Simulation summary

| Crystal | Space group | Case | Theory | Density of states within about 0.4 eV of the Fermi level [states/eV per atom] |
|---|---|---|---|---|
| ScTiN | Pnma, No. 62 | - | GGA-PBEsol | 0.784 |
| Co₃Ga₂Al | P4/mmm, No. 123 | neutral Al vacancy, calculated in a cell of 24 atoms | HSE | 0.188 |
| MoReS2Te2 | P3m1 | Bi substituting for Re (site 1 of 2), 1 in 6 | v2-sregTM | 0.417 |
| TaIr₃ | R3̄m, No. 166 | - | DFT-LDA | 0.422 |
| C15 NbCr₂ | Fd3̄m, No. 227 | - | HSEsol | 0.678 |
| Sr₂NiCu | R3m, No. 160 | - | BEEF-vdW | 0.690 |
| LaRhPdSi₂ | I4̄m2, No. 119 | - | r²SCAN | 0.692 |
| CuAl₂Se₄ | I4̄2m, No. 121 | As-on-Se substitution, 1/20 substitution | r²SCAN | 0.457 |
| Si4GeSn3 | Cmm2 | neutral Si vacancy (next to 1 Ge, 2 Si and 1 Sn), 32-atom cell | r²SCAN+SOC | 0.198 |
| AgPd₅InSb | I4mm, No. 107 | - | HSE | 0.298 |
| MgZn2-type ScTc₂ | - | Mg-on-Sc substitution, 1/12 substitution | GGA-PBEsol | 0.882 |
| Sr₂WAgO₆ | C2/m, No. 12 | Ca-on-Sr substitution, 1/6 substitution | r²SCAN-L | 0.233 |